DFT (r2SCAN) predicts that InGaZnO4 (R3m) containing 3.1×10²¹ cm⁻³ of Y_Ga defects (25% of Ga sites) (crystalline, Ga and Zn in distinct layers, ordered neutral dopants, lattice constants fixed at pristine r2SCAN values, SOC neglected) (remark: not checked against measurements) has an rms electron–defect scattering matrix element of the dopant multiplied by supercell volume Ω, for q = 1.12 Å⁻¹ at 2.69 eV from the conduction band edge of 80 eV Å³.
transition-state theory on HSE06-D3(BJ)//r2SCAN+rVV10 predicts that the reaction O-H* + SiMeCl3 → O-SiMeCl2* + HCl (first ligand exchange) on low-cristobalite SiO2(101) carrying 4.9 single (Q³) SiOH groups per 100 Å² (computational cell spanning 1.63 nm^2) (remark: r2SCAN+rVV10 missed its lab check on barriers) has a log10 reaction rate (s⁻¹ per free site, from the gas, 1 Torr, 100 °C) of -4.6, a log10 reaction rate (s⁻¹ per free site, from the gas, 1 Torr, 200 °C) of -3.6, a log10 reaction rate (s⁻¹ per free site, from the gas, 1 Torr, 300 °C) of -2.9, a log10 reaction rate (s⁻¹ per free site, from the gas, 1 Torr, 400 °C) of -2.4, a log10 surface reaction rate constant (s⁻¹, from the adsorbed state, 100 °C) of -0.4 and a log10 surface reaction rate constant (s⁻¹, from the adsorbed state, 200 °C) of 2.1.
DFT (r2SCAN) predicts that NiPdAs in P-62m has a lattice constant a of 6.174 angstrom and a c-axis length of 3.756 angstrom.
HISS gives the Ga_Al defect in α-aluminum(III) oxide in R-3c (N↑ − N↓ equivalent to 1 μB at q = -1 and 0 μB at q = -2) (remark: one charge is never the lowest (negative U); such values missed their lab check) a Franck-Condon photoionization energy for electron release from charge -2 of 3.37 eV and a photon energy of vertical emission on hole capture at charge -2, if radiative of 6.08 eV.
DFT (r2SCAN) gives slip by 1/2[10-1] on (111) in CuAu in P4/mmm (remark: not checked against measurements) a γ_usf with in-plane atomic positions held fixed and relaxation along the plane normal of 263 mJ/m², a u_max/u_slip on the γ-line, with relaxation only perpendicular to the slip plane of 0.5, a maximum restoring stress, relaxation along the plane normal only of 3.30 GPa and a GSFE at full slip (normal relaxation only) of 178 mJ/m².
r2SCAN+rVV10 gives NiCp2 adsorbed on amorphous HfO2 with 6.7 OH per nm² (intact molecule, surface coverage 0.84 nm^-2) (remark: one small patch, and a learned potential made the glass) an adsorption-induced deformation energy of the surface of 0.03 eV, an adsorbate strain energy (distortion/interaction analysis) of 0.02 eV, a ΔE_int of the deformed adsorbate and slab of -1.07 eV and a nonlocal vdW term of the adsorption energy of -0.61 eV.
transition-state theory on optB88-vdW//r2SCAN+rVV10 predicts that RuO4 adsorbed on a full inhibitor layer of CF3COOH (bound by CF3COOH → C2O2F3* + ½ H2; 5.6 per nm²), less one molecule per cell, on bare TiN(100) surface (1.78 nm² periodic slab model) (remark: not checked against measurements; with estimated vibrations) has an Arrhenius parameter E_a of molecular desorption at 250 °C of 3.75 eV, a log10 of the molecular desorption rate constant in s⁻¹ at 150 °C of -26.9, a log10 of the molecular desorption rate constant in s⁻¹ at 250 °C of -18.4 and a log10 of the molecular desorption rate constant in s⁻¹ at 350 °C of -12.6.
LAK + Boltzmann transport with a constant mean free path predicts that HfWSi in Pnma (relaxed using the r2SCAN functional, b the shortest axis and c the longest) (remark: the same calculation in r2SCAN missed its lab check) has a n_H(295 K) from the magnitude of the mean Hall coefficient of 5.37 ×10²² cm⁻³ and a carrier Hall mobility normalised to a mean free path of 1 nm at 295 K of 0.544 cm²/(V s).
r2SCAN+rVV10 predicts that HCl on AlN(0001) where each top Al atom carries either OH (three in four) or H2O (one in four) (intact molecule, surface coverage 1.00 nm^-2) (remark: not checked against measurements; the slab has an unscreened polarization field; the surface is metastable, as it has a lower form; at best metastable, as a reacted form is lower in r2SCAN+rVV10) has an adsorption energy (negative if bound) of -0.22 eV.
r2SCAN+rVV10 predicts that In(NMe2)3 adsorbed on amorphous InGaZnO4 with 6.9 OH per nm² (coverage 0.86 per nm², intact) (remark: one small patch, and a learned potential made the glass; the surface is metastable, as it has a lower form) has a shortest N(adsorbate)-Ga(surface) bond length of 2.02 angstrom, a shortest In(adsorbate)-O(surface) bond length of 2.09 angstrom, a minimum H-bond length, surface O-H···N (H···acceptor distance) of 1.60 angstrom, a largest In-N bond length change upon adsorption of 0.183 angstrom and a largest C-N bond length change upon adsorption of 0.031 angstrom.
RPBE gives the H_i defect in cobalt metal (Co) in Fm-3m (FM, lowest-energy site, H coordinated by 6 Co) a lowest of the three local vibrational mode energies of H (host atoms fixed) of 105 meV, an intermediate ħω of the three localized H modes in a rigid host lattice of 105 meV and an energy of the highest of the three local vibrational modes of H in a frozen host lattice of 105 meV.
rev-vdW-DF2//r2SCAN+rVV10 predicts that the reaction CHO2* → H* + CO2 at a full inhibitor layer of HCOOH (bound by HCOOH → CHO2* + ½ H2; 7.4 per nm²) on pristine W(110) (1.48 nm² periodic slab model) (remark: r2SCAN+rVV10 missed its lab check on layers' densities and losses) has an E_rxn, adsorbed final state of 0.46 eV, an E_rxn, separated final state of 1.76 eV and a by-product desorption energy of 1.30 eV.
RPBE//rev-vdW-DF2 predicts that the dissociation of adsorbed CH2N into adsorbed CH2 and N on Ru(10-11) (remark: not checked against measurements) has an energy of reaction with all species adsorbed separately of -0.40 eV.
rev-vdW-DF2 gives the transition state for diffusion of F into the Al/Ir-terminated IrAl(110) surface (2.0 F atoms/nm², between its most stable site up to 2.15 Å deep and that 2.15 to 4.3 Å deep) a z(F) − z(top atoms of clean surface) of -2.37 angstrom, a F–Al nearest-neighbour distance of 1.82 angstrom, a F–Ir nearest-neighbour distance of 2.02 angstrom and a partial charge on F from Bader analysis of -0.89 e.
DFT-PBEsol predicts that Nd-doped anatase TiO2 with 2 Nd substituting for Ti and 1 oxygen vacancy per 16 formula units (lowest-energy config. found, stress σ = 0, s.g. P1, ideal anatase axes a ≤ b) (remark: the same calculation in PBEsol on the r2SCAN+rVV10 structure missed its lab check) has an optical dielectric constant along the a axis of 5.80, a clamped-ion permittivity along the b axis of 6.06 and a cc component of the high-frequency dielectric tensor ε_∞ of 5.50.
DFT-PBEsol gives barium-doped ZrO2 in the polar Pca2_1 phase, Ba on 3.12% of cation sites with compensating V_O on 1.56% of O sites (fully relaxed, one Zr31BaO63 SQS, uniform shift-across (SA) switching path through Pbcm, O passing through the cation planes) (remark: the same calculation in r2SCAN+rVV10 missed its lab check; real films switch at far lower fields) an intrinsic switching field from the maximum slope of the energy path, forward of 14.8 MV/cm and a theoretical intrinsic coercivity from the steepest slope of the polarization-reversal path, backward of 14.8 MV/cm.
r2SCAN+rVV10 predicts that the etch step CCl4(g) → CCl3 (on 4 Cu) + Cl (on 4 Cu), where the CCl3 is held only through its Cl, with no bond from its C to the surface (CCl4 breaking its C-Cl bond) on pristine Cu(100) surface (in-plane supercell area: 1.01 nm2) (remark: not checked against measurements; no saddle was found) has an activation energy from the initial state of 0.00 eV.
transition-state theory on HSE06-D3(BJ)//r2SCAN+rVV10 predicts that the reaction Si-H* + SiH3(NiPr2) → Si-SiH3* + HNiPr2 (ligand exchange on a hydrogen-ended surface) on Si(100)-2×1 with both atoms of every dimer capped by a single H (1.18 nm² simulation cell) (remark: not checked against measurements) has a log10 k_ads→TS (k in s⁻¹) at 100 °C of -0.9, a log10 k_ads→TS (k in s⁻¹) at 200 °C of 1.9, a log10 k_ads→TS (k in s⁻¹) at 300 °C of 3.7 and a log10 k_ads→TS (k in s⁻¹) at 400 °C of 4.9.
r2SCAN+rVV10 predicts that one He atom in amorphous SiOCN with 11 at.% H (Si40O40N18C10H14 model) (at the limiting constriction of one cell, ringed by 8 Si, 1 C, 2 N and 5 O atoms, centre 2.13 Å from the nearest atom of the unperturbed matrix, nearest contact He–H at 2.19 Å) (remark: not checked against measurements; the glass is a bond-switching model) has a permeation activation energy E_P (maximum along the most favorable pathway through the glass, measured from the free gas) of 0.05 eV, a diffusion energy barrier ΔE_diff (top of the easiest pathway through the glass, with the lowest-energy site as zero) of 0.09 eV and a ZPE correction to the activation energy of permeation of 0.03 eV.
DFT-PBEsol predicts that Ti3B4 in Immm (remark: not checked against measurements) has a ρ₀λ product along a (constant mean free path approximation) of 8.51 ×10⁻¹⁶ Ω m², a ρ₀λ product along b (constant mean free path approximation) of 18.6 ×10⁻¹⁶ Ω m², a resistivity–mean free path product for transport along c, constant-λ approximation of 20.9 ×10⁻¹⁶ Ω m² and a ρλ averaged over directions at constant λ of 13.7 ×10⁻¹⁶ Ω m².
ωB97M-V//ωB97X-D3(BJ) gives gaseous RhCp(CO)(SMe2) (name: carbonyl(cyclopentadienyl)(dimethyl sulfide)rhodium) (remark: not checked against measurements) an IE_v of 6.64 eV, an adiabatic ionization energy of 6.31 eV, an adiabatic electron affinity of 0.01 eV and an anion vertical detachment energy of 0.83 eV.
LAK ΔSCF on r2SCAN geometries gives a Hf atom (bonded to 1 F at 2.02 Å and 5 O at 2.02 to 2.19 Å; bonded to the added F; 3.1 Å into the monoclinic HfO2(010) from the electrode's outer plane) at F on O's site (1.6 Å into the monoclinic HfO2(010) from the electrode's outer plane) in a stack of monoclinic HfO2(010) sandwiched between TiN(001) electrodes with an excess of 7.5 O atoms/nm² (remark: atoms' shifts narrowly missed their lab check; one small model of the interface; the frozen core made Hf's shifts 21% too large in test molecules) a Hf 4f CLS vs. the same atom with the defect absent of 0.45 eV.
r2SCAN-D4//ωB97X-D3(BJ) gives the gas-phase dissociative electron attachment e⁻ + GeCl2(OtBu) → GeCl2 + OtBu⁻ (remark: not checked against measurements) a thermochemical threshold at 0 K of 0.09 eV.
hybrid DFT (HSE06) gives an N atom (bonded to 3 Si at 1.70 to 1.75 Å; 6.5 Å into the amorphous Si3N4 from the interface) in a stack of model 2 of the SiO2/Si3N4 interface (remark: one small model of the interface) a ground-state IAO charge of N of -1.09 e.
DFT (r2SCAN) gives N occupying the oxygen site in amorphous 2:2:1 In-Ga-Zn oxide (3-fold O site, pre-defect distances 1.83/1.87 Å to Ga and 2.19 Å to In) (remark: a learned potential made the glass; not checked against measurements, and a related check on crystals missed; the RPA puts such levels lower in energy; one site in one model) an E_c − ε(1+/1-) of 0.56 eV.
ωB97M-V/SMD//B3LYP-D4 predicts that the third transition state in the aqueous cleavage of the Ge-O bond of Ge(OH)3-OSi(OH)3 (a cluster model of SiGe's oxide) by HF with H3O⁺ (3 further explicit waters, etchant at 1 mol/L, its parts already together, associative path; at this point: Ge-O breaks) has a Wiberg bond index (WBI) for the Ge-O bond to the departing group of 0.08, an IAO partial charge of the central Ge of 1.85 e and an IAO charge on the leaving O of -0.90 e.
r2SCAN on r2SCAN+rVV10 geometries gives a freestanding (101)-oriented Hf0.5Zr0.5O2 thin film 8 cation layers thick, cut from the ferroelectric orthorhombic Pca2_1 phase (polarization along the c axis, alternating Hf/Zr layers, coverage of 1 H2O per 37 Å² on each surface) (remark: not checked against measurements; it may have no barrier to the lower form; sensitive to the arrangement of H; only metastable) an electron potential energy in vacuum outside the positive polar surface minus that outside the negative one of -1.91 eV.
ωB97M-V//ωB97X-D3(BJ) gives the S-loss channel forming WCl2⁻ in DEA to gaseous WSCl2 (remark: not checked against measurements; a ground state's spin is unsure) a thermochemical threshold at 0 K of 3.30 eV.
detailed balance with unit sticking on rev-vdW-DF2 predicts that chd adsorbed on Al-terminated RuAl(100) (chd: 1,3-cyclohexadiene) (remark: this method missed its lab check on binding energies) has a log10(k_des/s⁻¹) at 200 °C of -0.1, a log10(k_des/s⁻¹) at 300 °C of 3.1 and a log10(k_des/s⁻¹) at 400 °C of 5.3.
r2SCAN+rVV10 gives an InP(110) slab with 4.1 HF per nm² adsorbed on its originally bare surface (in-plane supercell area: 1.47 nm2) (remark: a rebuilt layer, which a real surface needn't reach; this method missed its lab check on level shifts) a highest occupied energy level in the top half of the slab with respect to vacuum of -6.02 eV and an E_CBM − E_vac for the slab's top half of -4.15 eV.
PBE0-D3(BJ)//ωB97X-D3(BJ) predicts that the ligand redistribution RuOF4(g) + AlH3(g) → RuH(O)F3(g) + AlH2F(g) (remark: not checked against measurements; a species has a lower, rearranged form) has an enthalpy of reaction at 298 K of -218.1 kJ mol⁻¹.
ωB97M-V/C-PCM//B3LYP-D4 gives the breaking of the Ge-Si bond in a cluster model of SiGe, GeH(SiH3)F-SiH3, on reaction with HF2⁻ in the aqueous phase (3 extra explicit H2O, [etchant] = 1 M, associative pathway) (remark: this method missed its lab check; rough, as its top isn't a saddle; ωB97M-V's barriers for Ge and SiGe are far above those from measured etch rates) a largest free energy barrier at 25 °C measured from the reactants or any preceding minimum of 144.4 kJ mol⁻¹ and a log10 of the pseudo-first-order Eyring rate constant per bond in s⁻¹ at 25 °C and 1 mol/L etchant of -12.5.